DFT results

[r2SCAN] WPb2 (space group P6222) (remark: doubtful: it includes the strain energy of another functional's geometry): formation energy = 1.11 eV per atom
[r2SCAN+D3(BJ)] InGaSe2 (space group P3m1), atomically thin sheet, number of layers: 2: ionization potential = 5.94 eV
[PBE+D3(BJ)] Zr2Sn2S7Se (space group P3m1), Sb substituting for Sn (Sb_Sn) (site 1 of 2), 16.7% Sb substitution (remark: doubtful): net spin moment of the cell = 0.004 μB, largest spin moment on one atom = 0.001 μB
[LDA] Cd4TeSe3 (space group P-43m): bulk modulus = 54 GPa